Simulation summary

Task: estimate the HSE06 hybrid DFT result for ZrTiSb$_{2}$ (P2$_{1}$) (remark: doubtful: it includes the strain energy of another functional's geometry).
Answer: formation energy per atom -0.69 eV per atom